gas-phase EI fragmentation pathway SiO(OH) + e⁻ → [SiO]⁺ + OH + 2e⁻ by r2SCAN-D4//ωB97X-D3(BJ) (remark: not checked against measurements) → thermochemical reaction threshold ΔE(0 K) 14.17 eV
dissociative electron attachment to gas-phase CHF=CF giving F⁻ + CHFC, parent molecule: 1,2-difluorovinyl radical by CCSD(T)//ωB97X-D3(BJ) (remark: not checked against measurements) → thermochemical reaction threshold ΔE(0 K) 0.92 eV
the gas-phase dissociative electron attachment e⁻ + Si(OH)2 → Si(OH) + OH⁻ by r2SCAN-D4//ωB97X-D3(BJ) (remark: not checked against measurements) → thermochemical reaction threshold ΔE(0 K) 3.60 eV
the gas-phase dissociative ionization e⁻ + Ru(chd)(CO)2 → Ru(CO)2⁺ + chd + 2 e⁻, chd: 1,3-cyclohexadiene by r2SCAN-D4//ωB97X-D3(BJ) (remark: not checked against measurements) → thermochemical reaction threshold ΔE(0 K) 10.42 eV
gas-phase ion-pair formation e⁻ + ZnMe(SiMe3) → ZnMe⁻ + SiMe3⁺ + e⁻ by r2SCAN-D4//ωB97X-D3(BJ) (remark: not checked against measurements) → thermochemical reaction threshold ΔE(0 K) 8.29 eV
gas-phase dissociative electron attachment e⁻ + SiF3(SMe) → SiF2(SMe)⁻ + F by ωB97M-V//ωB97X-D3(BJ) (remark: not checked against measurements) → thermochemical reaction threshold ΔE(0 K) 4.54 eV
reaction CHF2Br(g) + e⁻ → CF2Br⁺(g) + H⁻(g) + e⁻ by PBE0-D3(BJ)//ωB97X-D3(BJ) (remark: not checked against measurements) → thermochemical reaction threshold ΔE(0 K) 11.90 eV
loss of F⁻ from WSF2 on gas-phase electron attachment to leave neutral WSF by CCSD(T)//ωB97X-D3(BJ) (remark: not checked against measurements) → thermochemical reaction threshold ΔE(0 K) 2.71 eV
dissociative electron ionisation of an isolated WCl5(OH2) molecule into WCl4(OH2)⁺, atomic chlorine and 2 outgoing electrons by r2SCAN-D4//ωB97X-D3(BJ) (remark: not checked against measurements) → thermochemical reaction threshold ΔE(0 K) 10.40 eV
gas-phase ion-pair formation e⁻ + [LiH]2 → LiH⁺ (as loosely held pieces) + LiH⁻ + e⁻ by B2GP-PLYP-D3(BJ)//ωB97X-D3(BJ) (remark: not checked against measurements) → thermochemical reaction threshold ΔE(0 K) 9.31 eV
gas-phase dissociative electron attachment e⁻ + BHMe2 → BHMe⁻ + CH3 by PBE0-D3(BJ)//ωB97X-D3(BJ) (remark: not checked against measurements) → thermochemical reaction threshold ΔE(0 K) 4.49 eV
dissociative electron ionisation of an isolated PH2(OH) molecule into PH(OH)⁺, atomic hydrogen and 2 outgoing electrons by ωB97M-V//ωB97X-D3(BJ) (remark: not checked against measurements) → thermochemical reaction threshold ΔE(0 K) 11.45 eV